DFT results

[r2SCAN+rVV10] AgCuSe (copper silver selenide) (Cm, monoclinic): ∂E_g/∂p = -5.3 meV/GPa, theoretical bandgap volume deformation potential α_V = 0.22 eV, bulk modulus −V(∂P/∂V) = 40.6 GPa
[r²SCAN] GaCo₂Nb₂Sb (I4̄2d, tetragonal): ∂E_g/∂p = 2.8 meV/GPa, theoretical bandgap volume deformation potential α_V = -0.50 eV, theoretical hydrostatic deformation potential of the lowest direct gap (dE/d ln V) = -0.50 eV, bulk modulus −V(∂P/∂V) = 177 GPa
[r2SCAN+U] ScFeF₅ (P2₁/c, monoclinic): ∂E_g/∂p = -5.2 meV/GPa, theoretical bandgap volume deformation potential α_V = 0.18 eV, logarithmic volume derivative of the magnetic moment = 0.01, bulk modulus −V(∂P/∂V) = 35.2 GPa
[r²SCAN] Pt₃SrO₆ (Cmmm, orthorhombic): ∂E_g/∂p = 13.8 meV/GPa, theoretical bandgap volume deformation potential α_V = -2.74 eV, theoretical hydrostatic deformation potential of the lowest direct gap (dE/d ln V) = -2.74 eV, bulk modulus −V(∂P/∂V) = 198 GPa
[r2SCAN+U] Sn₂Cr₃Mn₃O₁₆ (Cm, monoclinic): ∂E_g/∂p = -3.8 meV/GPa, theoretical bandgap volume deformation potential α_V = 0.54 eV, theoretical hydrostatic deformation potential of the lowest direct gap (dE/d ln V) = 0.54 eV, logarithmic volume derivative of the magnetic moment = 0.53, bulk modulus −V(∂P/∂V) = 140 GPa
[r²SCAN] Ca2BN2Cl (Pnma): ∂E_g/∂p = 69.2 meV/GPa, theoretical bandgap volume deformation potential α_V = -4.57 eV, theoretical hydrostatic deformation potential of the lowest direct gap (dE/d ln V) = -4.32 eV, bulk modulus −V(∂P/∂V) = 66.1 GPa
[r²SCAN] AgInCr4Se8 (F-43m): ∂E_g/∂p = -10.6 meV/GPa, theoretical bandgap volume deformation potential α_V = 0.76 eV, theoretical hydrostatic deformation potential of the lowest direct gap (dE/d ln V) = 1.05 eV, logarithmic volume derivative of the magnetic moment = 0.49, bulk modulus −V(∂P/∂V) = 72.1 GPa
[r²SCAN] Sr3AlO4F (I4/mcm): ∂E_g/∂p = 89.8 meV/GPa, theoretical bandgap volume deformation potential α_V = -8.98 eV, theoretical hydrostatic deformation potential of the lowest direct gap (dE/d ln V) = -8.97 eV, bulk modulus −V(∂P/∂V) = 99.9 GPa